{"formula": "CH3OH adsorbed on F-precovered Rh(111) with 11.9 F atoms per nm²", "case": "1.01 nm² of surface per periodic cell", "xc": "rev-vdW-DF2", "remark": "this method missed its lab check on clean surfaces", "energy of adsorption (negative = exothermic) [eV]": -1.44, "adsorption energy difference from the bare surface (positive if weaker) [eV]": -0.78}
{"formula": "SiH3CH3 adsorbed on Si-terminated PtSi(011) (axes b < a < c) precovered with 3.8 CH3 per nm²", "case": "1.58 nm² of surface per periodic cell", "xc": "RPBE//rev-vdW-DF2", "remark": "the same calculation in rev-vdW-DF2 missed its lab check on clean surfaces", "energy of adsorption (negative = exothermic) [eV]": 0.21, "adsorption energy difference from the bare surface (positive if weaker) [eV]": 0.05}
{"formula": "Ir(hfac)(CO)2 adsorbed on Ir(100)", "case": "hfac: hexafluoroacetylacetonate", "xc": "RPBE//rev-vdW-DF2", "remark": "the same calculation in rev-vdW-DF2 missed its lab check", "energy of adsorption (negative = exothermic) [eV]": -0.96, "ΔE_form, energy zero set by solid Ir and CH4, H2O, HF and H2 gases [eV]": 14.62}
{"formula": "ZrCl4/GaN(0001), H on 3/4 of the outermost Ga atoms", "case": "0.95 intact molecules per nm²", "xc": "ωB97M-V//r²SCAN+rVV10", "remark": "not checked against measurements; the slab has an unscreened polarization field; a bond of the surface opens", "adsorption energy, defined as E(adsorbate/surface) − E(surface) − E(free adsorbate) [eV]": -2.25}
{"formula": "Mo(PhMe)2 adsorbed on Mo(110) precovered with 9.1 H per nm²", "case": "1.75 nm² of surface per periodic cell", "xc": "rev-vdW-DF2", "remark": "this method missed its lab check on clean surfaces", "energy of adsorption (negative = exothermic) [eV]": -1.74, "adsorption energy difference from the bare surface (positive if weaker) [eV]": 0.32}
{"formula": "SiH3CH3 adsorbed on the Co/Si-terminated CoSi2(110) surface", "xc": "RPBE//rev-vdW-DF2", "remark": "the same calculation in rev-vdW-DF2 missed its lab check; some starts fell apart, so it may be short-lived", "energy of adsorption (negative = exothermic) [eV]": 0.16, "formation energy taking CH4(g), SiH4(g) and H2(g) as reference states [eV]": 0.48}
{"formula": "PH3 adsorbed on Al-terminated NiAl(100)", "xc": "rev-vdW-DF2", "remark": "this method missed its lab check", "energy of adsorption (negative = exothermic) [eV]": -0.88}
{"formula": "RuCp2 adsorbed on amorphous Si3N4 with 4.3 F and 4.3 NH per nm²", "case": "coverage 0.86 per nm², intact", "xc": "HSE06-D3//r²SCAN+rVV10", "remark": "not checked against measurements; one small patch, and a learned potential made the glass; the surface is metastable, as it has a lower form", "adsorption energy, defined as E(adsorbate/surface) − E(surface) − E(free adsorbate) [eV]": -0.75}
{"formula": "CH3CH2OH(ads) on Ru(0001) at a preadsorbed hfac coverage of 1.3 nm⁻²", "case": "1.59 nm² cell, hfac: hexafluoroacetylacetonate", "xc": "rev-vdW-DF2", "remark": "this method missed its lab check on clean surfaces", "energy of adsorption (negative = exothermic) [eV]": -1.34}
{"formula": "B2H6 adsorbate on chlorinated P2_1/c HfO2(-111), 2.3 terminal and 6.9 bridging Cl nm⁻²", "case": "0.76 intact molecules per nm²", "xc": "r²SCAN+rVV10", "remark": "not checked against measurements", "adsorption energy, defined as E(adsorbate/surface) − E(surface) − E(free adsorbate) [eV]": -0.23}